DFT results

stepped Rh(100) surface with a single Ta adatom at a close-packed step | transition-state theory on RPBE with PBEsol's prefactor (remark: the same calculation in r2SCAN+rVV10 missed its lab check on barriers) | jump rate per path over the step edge to the lower terrace at 25 °C: 2.4e-20 s⁻¹ | jump rate per path over the step edge to the lower terrace at 100 °C: 6.3e-14 s⁻¹ | jump rate per path over the step edge to the lower terrace at 250 °C: 1.3e-06 s⁻¹ | jump rate per path over the step edge to the lower terrace at 400 °C: 0.014 s⁻¹
stepped Au(100) surface with a single Fe adatom at a close-packed step | transition-state theory on r2SCAN+rVV10 (remark: this method missed its lab check on barriers) | jump rate per path over the step edge to the lower terrace at 25 °C: 3.6e-07 s⁻¹ | jump rate per path over the step edge to the lower terrace at 100 °C: 0.0025 s⁻¹ | jump rate per path over the step edge to the lower terrace at 250 °C: 62 s⁻¹ | jump rate per path over the step edge to the lower terrace at 400 °C: 17000 s⁻¹
single adatom of Sn at a step of type A (square microfacet) on Pt(111) | transition-state theory on RPBE with PBEsol's prefactor (remark: the same calculation in r2SCAN+rVV10 missed its lab check on barriers) | jump rate per path over the step edge to the lower terrace at 25 °C: 1.1e+07 s⁻¹ | jump rate per path over the step edge to the lower terrace at 100 °C: 1.2e+08 s⁻¹ | jump rate per path over the step edge to the lower terrace at 250 °C: 1.8e+09 s⁻¹ | jump rate per path over the step edge to the lower terrace at 400 °C: 8.4e+09 s⁻¹
stepped Ir(100) surface with a single Zn adatom at a close-packed step | transition-state theory on PBEsol with r2SCAN+rVV10's prefactor (remark: the same calculation in r2SCAN+rVV10 missed its lab check on barriers) | jump rate per path over the step edge to the lower terrace at 25 °C: 0.00081 s⁻¹ | jump rate per path over the step edge to the lower terrace at 100 °C: 1.2 s⁻¹ | jump rate per path over the step edge to the lower terrace at 250 °C: 4900 s⁻¹ | jump rate per path over the step edge to the lower terrace at 400 °C: 500000 s⁻¹
a single Mg adatom at an A step (with a square microfacet) of Cu(111) | transition-state theory on r2SCAN+rVV10 (remark: this method missed its lab check on barriers) | jump rate per path over the step edge to the lower terrace at 25 °C: 14000 s⁻¹ | jump rate per path over the step edge to the lower terrace at 100 °C: 630000 s⁻¹ | jump rate per path over the step edge to the lower terrace at 250 °C: 4.8e+07 s⁻¹ | jump rate per path over the step edge to the lower terrace at 400 °C: 5.4e+08 s⁻¹
lone Mn adatom on stepped Ag(111) at the B step (triangular microfacet) | transition-state theory on RPBE with r2SCAN+rVV10's prefactor (remark: the same calculation in r2SCAN+rVV10 missed its lab check on barriers) | jump rate per path over the step edge to the lower terrace at 25 °C: 3.8e+06 s⁻¹ | jump rate per path over the step edge to the lower terrace at 100 °C: 5.3e+07 s⁻¹ | jump rate per path over the step edge to the lower terrace at 250 °C: 1.1e+09 s⁻¹ | jump rate per path over the step edge to the lower terrace at 400 °C: 5.7e+09 s⁻¹
a single Zn adatom at an A step (with a square microfacet) of Hf(0001) | transition-state theory on RPBE with PBEsol's prefactor (remark: the same calculation in r2SCAN+rVV10 missed its lab check on barriers; the slab's magnetism may be an artefact) | jump rate per path over the step edge to the lower terrace at 25 °C: 83000 s⁻¹ | jump rate per path over the step edge to the lower terrace at 100 °C: 2.6e+06 s⁻¹ | jump rate per path over the step edge to the lower terrace at 250 °C: 1.3e+08 s⁻¹ | jump rate per path over the step edge to the lower terrace at 400 °C: 1.2e+09 s⁻¹
a single Sn adatom at an A step (with a square microfacet) of Pd(111) | transition-state theory on r2SCAN+rVV10 with PBEsol's prefactor (remark: this method missed its lab check on barriers; the slab's magnetism may be an artefact) | jump rate per path over the step edge to the lower terrace at 25 °C: 23 s⁻¹ | jump rate per path over the step edge to the lower terrace at 100 °C: 3500 s⁻¹ | jump rate per path over the step edge to the lower terrace at 250 °C: 1.1e+06 s⁻¹ | jump rate per path over the step edge to the lower terrace at 400 °C: 2.5e+07 s⁻¹
single Zr adatom at a B-type step on Zr(0001) | transition-state theory on r2SCAN+rVV10 with PBEsol's prefactor (remark: this method missed its lab check on barriers; the slab's magnetism may be an artefact) | jump rate per path over the step edge to the lower terrace at 25 °C: 1.8e-12 s⁻¹ | jump rate per path over the step edge to the lower terrace at 100 °C: 1.1e-07 s⁻¹ | jump rate per path over the step edge to the lower terrace at 250 °C: 0.034 s⁻¹ | jump rate per path over the step edge to the lower terrace at 400 °C: 37 s⁻¹
stepped W(110) surface with a single Nb adatom at a close-packed step | transition-state theory on RPBE with r2SCAN+rVV10's prefactor (remark: the same calculation in r2SCAN+rVV10 missed its lab check on barriers) | jump rate per path over the step edge to the lower terrace at 25 °C: 6.8e-19 s⁻¹ | jump rate per path over the step edge to the lower terrace at 100 °C: 9.8e-13 s⁻¹ | jump rate per path over the step edge to the lower terrace at 250 °C: 1e-05 s⁻¹ | jump rate per path over the step edge to the lower terrace at 400 °C: 0.079 s⁻¹
a single Pt adatom at a B step (with a triangular microfacet) of Mg(0001) | transition-state theory on RPBE with r2SCAN+rVV10's prefactor (remark: the same calculation in r2SCAN+rVV10 missed its lab check on barriers; the adatom is metastable, as it's lower once it enters or rearranges the surface) | jump rate per path over the step edge to the lower terrace at 25 °C: 54 s⁻¹ | jump rate per path over the step edge to the lower terrace at 100 °C: 6900 s⁻¹ | jump rate per path over the step edge to the lower terrace at 250 °C: 1.7e+06 s⁻¹ | jump rate per path over the step edge to the lower terrace at 400 °C: 3.7e+07 s⁻¹
stepped Al(100) surface with a single Mg adatom at a close-packed step | transition-state theory on RPBE with r2SCAN+rVV10's prefactor (remark: the same calculation in r2SCAN+rVV10 missed its lab check on barriers) | jump rate per path over the step edge to the lower terrace at 25 °C: 38000 s⁻¹ | jump rate per path over the step edge to the lower terrace at 100 °C: 1.8e+06 s⁻¹ | jump rate per path over the step edge to the lower terrace at 250 °C: 1.5e+08 s⁻¹ | jump rate per path over the step edge to the lower terrace at 400 °C: 1.7e+09 s⁻¹